Calculated properties

crystal	case	theory	remark	deformation energy of the surface [eV]	deformation energy of the adsorbate [eV]	interaction energy of the deformed adsorbate and surface [eV]	nonlocal dispersion term of the adsorption energy [eV]
tBuOH adsorbed on bare monoclinic HfO2(-111)	non-dissociative adsorption, θ = 0.76 nm⁻²	r2SCAN+rVV10	at best metastable, as a reacted form is lower in r2SCAN+rVV10	0.53	0.21	-2.44	-0.43
B2H6 adsorbate on the (0001) surface of α-quartz SiO2 with a geminal silanol coverage of 9.7 per nm²	non-dissociative adsorption, θ = 0.70 nm⁻²	r2SCAN+rVV10	-	0.01	0.00	-0.25	-0.14